Simulation summary

Q: What does r2SCAN+rVV10 give for polar orthorhombic Hf₀.₅Zr₀.₅O₂ (space group Pca2₁) ((011) film at +1% biaxial strain, one quasi-random Hf16Zr16O64 cell)?
A: The mean Z* of Hf is 5.24 e, the mean Z* of Zr is 5.33 e and the mean Z* of O is -2.64 e.